Calculated properties

r2SCAN meta-GGA gives MnGeO4 in Pmn21 a ΔEf of -1.9 eV/atom.

r2SCAN meta-GGA gives tetragonal MgTiNb2 in P4/nmm (NSP calculation) a V/N of 19 Å³ per atom.

r2SCAN+U predicts that tetragonal Sr3MnO5 in P4/mmm has a net magnetic moment μ of 0.0 μ_B/atom.

a learned potential, on a structure that the potential relaxed and DFT didn't gives tetragonal BaV10O26 in P4 a V_MLIP (MLIP-relaxed geometry, not DFT-relaxed) of 14.40 Å³ per atom, a MLIP formation energy (MLIP-relaxed structure, no DFT relaxation) of -2.288 eV/atom and a ΔE_MLIP vs. competing phases (MLIP-relaxed, not DFT-relaxed) of 145 meV/atom.

r2SCAN meta-GGA gives monoclinic Ag2Cu3O6 in C2/m (remark: the magnetic order is undecided) a net magnetic moment μ of 0.1 μ_B/atom.

r2SCAN meta-GGA gives Sc3MgSi in P4/nmm a ΔEf of -0.4 eV/atom.

linear response in r2SCAN gives CoPdAs in P-62m a λep (r2SCAN) of 0.16.

r2SCAN+rVV10 gives triclinic YReNSeF2 in P-1 a ΔEf of -2.3 eV/atom.

r2SCAN meta-GGA predicts that monoclinic CuNiF8 in C2/c has a crystal density of 4.08 g cm⁻³, a ΔE vs. competing phases of 61 meV/atom and an atomization energy per atom of 2.95 eV/atom.

r2SCAN+U predicts that monoclinic Fe8Ti3O18 in C2/m has a V/N of 12 Å³ per atom.

r2SCAN+rVV10 gives CoPt2Te4 in P-3m1 a maximum atomic magnetic moment μ_max of 2.09 μ_B and an abs(P(EF)) of 20 %.

r2SCAN+rVV10 gives AgNi2N4F5 in I4/mmm a V/N of 15 Å³ per atom.

r2SCAN meta-GGA gives o-triiron boride a crystal density of 7.45 g cm⁻³, a ΔE vs. competing phases of 21 meV/atom, an atomization energy per atom of 5.21 eV/atom and a N(EF) of 0.43 per eV per atom. As measured, Fe3B (tetragonal, I-4) has a density of 7.3 g/cm³ (theoretical density).

r2SCAN meta-GGA gives Sc3O4 in P-3 a ΔEf of -3.6 eV/atom.

DFT (PBEsol) gives cubic Ti3VN4 in Pm-3m a crystal density of 5.71 g cm⁻³, a ΔE vs. competing phases of 57 meV/atom and a N(EF) of 0.42 per eV per atom.

r2SCAN meta-GGA predicts that orthorhombic FeIr5 in Cmmm has a net magnetic moment μ of 0.0 μ_B/atom.

r2SCAN meta-GGA gives fct iron platinum(201) a specific surface energy of 2.2 J/m^2.

r2SCAN meta-GGA predicts that orthorhombic Ga2Ge in Cmce has a ΔEf of 0.1 eV/atom.

r2SCAN+U gives Cu3FeGaRh3O9 in P3m1 a computed band gap Eg of 0.9 eV.

r2SCAN+U gives monoclinic Y2Ni2O5 in C2/m a net magnetic moment μ of 0.0 μ_B/atom.

HSE06 hybrid DFT predicts that monoclinic BaCaCrF7 in P2/c has a V/N of 14 Å³ per atom.

r2SCAN meta-GGA gives monoclinic AuGaSe2 in C2 a net magnetic moment μ of 0.0 μ_B/atom.

r2SCAN meta-GGA predicts that orthorhombic vanadium(V) oxide(010) in Imm2 has an ionisation energy of 8.4 eV.

r2SCAN meta-GGA predicts that monoclinic Mn5Al2Si3 in P2_1 has a maximum atomic magnetic moment μ_max of 2.79 μ_B, a saturation magnetization of 1.13 T, an abs(P(EF)) of 68 % and a ferromagnetic stabilization energy relative to the lowest competing magnetic order of 18 meV per magnetic atom.

r2SCAN+U gives NiInO3 in R3 a net magnetic moment μ of 0.0 μ_B/atom.

r2SCAN+rVV10 predicts that rhombohedral InGeTe in R-3m has a V/N of 31 Å³ per atom.

r2SCAN+rVV10 gives monoclinic Cu2Te3 in P2_1/m (NSP calculation) a ΔEf of 0.0 eV/atom.

r2SCAN+U gives orthorhombic MnVO4 in Imma a maximum atomic magnetic moment μ_max of 3.28 μ_B, a saturation magnetization of 0.00 T and a ferromagnetic stabilization energy relative to the lowest competing magnetic order of -36 meV per magnetic atom.

r2SCAN meta-GGA predicts that orthorhombic Sc2NiCu in Amm2 has a net magnetic moment μ of 0.0 μ_B/atom.

r2SCAN+DMFT at 600 K with a fixed double counting predicts that Cu3Au-type Pd3Pb (double counting: fixed, bands: r2scan, kelvin: 600) has a share of the density of states projected onto magnetic ions at the poorer gap edge in dynamical mean-field theory (0 if there is no gap or a wide band sets it) of 0.00 %.

r2SCAN meta-GGA predicts that orthorhombic Mg3BeO4 in Pca2_1 has a net magnetic moment μ of 0.0 μ_B/atom.

r2SCAN meta-GGA predicts that rhombohedral SrAgTiNbO6 in R3 has a bulk modulus B0 of 145 GPa.